{"formula": "BaPtSi", "sg": "P213", "case": "r²SCAN geometry", "xc": "r²SCAN+SOC + Boltzmann transport with a constant mean free path", "remark": "the same calculation in r2SCAN missed its lab check", "ordinary weak-field Hall coefficient at 295 K (negative if electron-like) [×10⁻¹⁰ m³/C]": 13.4}
{"formula": "Pt3Ga7", "sg": "Im-3m", "case": "r²SCAN geometry", "xc": "PBEsol + Boltzmann transport with a constant mean free path", "remark": "the same calculation in r2SCAN missed its lab check; the mean Hall coefficient's sign depends on the scattering that is assumed", "ordinary weak-field Hall coefficient at 295 K (negative if electron-like) [×10⁻¹⁰ m³/C]": 2.66}
{"formula": "LaRh6Ge4", "sg": "P-6m2", "case": "r²SCAN geometry", "xc": "HSE06 + Boltzmann transport with a constant relaxation time", "remark": "the same calculation in r2SCAN missed its lab check on Hall coefficients for a constant mean free path", "ordinary weak-field Hall coefficient at 295 K (negative if electron-like) (field along a) [×10⁻¹⁰ m³/C]": 3.91, "ordinary weak-field Hall coefficient at 295 K (negative if electron-like) (field along c) [×10⁻¹⁰ m³/C]": -13.4, "ordinary weak-field Hall coefficient at 295 K (negative if electron-like) (averaged over directions) [×10⁻¹⁰ m³/C]": -1.86}
{"formula": "La3Pt3Bi4", "sg": "I-43d", "case": "r²SCAN geometry", "xc": "PBEsol + Boltzmann transport with a constant mean free path", "remark": "the same calculation in r2SCAN missed its lab check; without dispersion, so weakly bound layers or chains may lie too far apart", "ordinary weak-field Hall coefficient at 295 K (negative if electron-like) [×10⁻¹⁰ m³/C]": -5.83}
{"formula": "Ni2Zn3Ge", "sg": "Fd-3m", "case": "r²SCAN geometry", "xc": "r²SCAN+SOC + Boltzmann transport with a constant relaxation time", "remark": "the same calculation in r2SCAN missed its lab check on Hall coefficients for a constant mean free path", "ordinary weak-field Hall coefficient at 295 K (negative if electron-like) [×10⁻¹⁰ m³/C]": 2.30}
{"formula": "BaAg2", "sg": "P6/mmm", "case": "r2SCAN structure", "xc": "PBEsol + Boltzmann transport with a constant mean free path", "remark": "the same calculation in r2SCAN missed its lab check", "ordinary weak-field Hall coefficient at 295 K (negative if electron-like) (field along a) [×10⁻¹⁰ m³/C]": -7.68, "ordinary weak-field Hall coefficient at 295 K (negative if electron-like) (field along c) [×10⁻¹⁰ m³/C]": -7.17, "ordinary weak-field Hall coefficient at 295 K (negative if electron-like) (averaged over directions) [×10⁻¹⁰ m³/C]": -7.51}
{"formula": "Na", "sg": "P63/mmc", "case": "r2SCAN structure", "xc": "LAK + Boltzmann transport with a constant mean free path", "remark": "the same calculation in r2SCAN missed its lab check", "ordinary weak-field Hall coefficient at 295 K (negative if electron-like) (field along a) [×10⁻¹⁰ m³/C]": -2.35, "ordinary weak-field Hall coefficient at 295 K (negative if electron-like) (field along c) [×10⁻¹⁰ m³/C]": -2.35, "ordinary weak-field Hall coefficient at 295 K (negative if electron-like) (averaged over directions) [×10⁻¹⁰ m³/C]": -2.35}
{"formula": "Ti3Pt5", "sg": "Ibam", "case": "crystal structure from r2SCAN, cell edges a, c, b in order of increasing length", "xc": "r²SCAN + Boltzmann transport with a constant relaxation time", "remark": "this method missed its lab check on Hall coefficients for a constant mean free path", "ordinary weak-field Hall coefficient at 295 K (negative if electron-like) (field along a) [×10⁻¹⁰ m³/C]": 2.06, "ordinary weak-field Hall coefficient at 295 K (negative if electron-like) (field along b) [×10⁻¹⁰ m³/C]": 2.43, "ordinary weak-field Hall coefficient at 295 K (negative if electron-like) (field along c) [×10⁻¹⁰ m³/C]": 4.61, "ordinary weak-field Hall coefficient at 295 K (negative if electron-like) (averaged over directions) [×10⁻¹⁰ m³/C]": 3.03}
{"formula": "BiRe2O6", "sg": "C2/c", "case": "r2SCAN-optimized geometry with lattice parameters b < c < a", "xc": "PBEsol + Boltzmann transport with a constant mean free path", "remark": "the same calculation in r2SCAN missed its lab check; so anisotropic that a polycrystal's value can lie far from the mean", "ordinary weak-field Hall coefficient at 295 K (negative if electron-like) (averaged over directions) [×10⁻¹⁰ m³/C]": -6.52}
{"formula": "molybdenum tetraphosphide", "sg": "C2/c", "case": "crystal structure from r2SCAN, cell edges a, c, b in order of increasing length", "xc": "r²SCAN+SOC + Boltzmann transport with a constant relaxation time", "remark": "the same calculation in r2SCAN missed its lab check on Hall coefficients for a constant mean free path; its Fermi surface is small, so slight doping could change this greatly; a component's sign depends on the scattering that is assumed", "ordinary weak-field Hall coefficient at 295 K (negative if electron-like) (averaged over directions) [×10⁻¹⁰ m³/C]": -12.0}
{"formula": "CsRu2As2", "sg": "I4/mmm", "case": "r²SCAN geometry", "xc": "PBEsol + Boltzmann transport with a constant relaxation time", "remark": "the same calculation in r2SCAN missed its lab check on Hall coefficients for a constant mean free path; so anisotropic that a polycrystal's value can lie far from the mean", "ordinary weak-field Hall coefficient at 295 K (negative if electron-like) (field along a) [×10⁻¹⁰ m³/C]": 0.762, "ordinary weak-field Hall coefficient at 295 K (negative if electron-like) (field along c) [×10⁻¹⁰ m³/C]": 2.36, "ordinary weak-field Hall coefficient at 295 K (negative if electron-like) (averaged over directions) [×10⁻¹⁰ m³/C]": 1.30}
{"formula": "NaSn5", "sg": "P-421m", "case": "r2SCAN structure", "xc": "LAK + Boltzmann transport with a constant relaxation time", "remark": "the same calculation in r2SCAN missed its lab check on Hall coefficients for a constant mean free path; so anisotropic that a polycrystal's value can lie far from the mean; numerically unsure, as it hardly conducts in one direction", "ordinary weak-field Hall coefficient at 295 K (negative if electron-like) (field along a) [×10⁻¹⁰ m³/C]": -5.68, "ordinary weak-field Hall coefficient at 295 K (negative if electron-like) (field along c) [×10⁻¹⁰ m³/C]": -0.556, "ordinary weak-field Hall coefficient at 295 K (negative if electron-like) (averaged over directions) [×10⁻¹⁰ m³/C]": -3.97}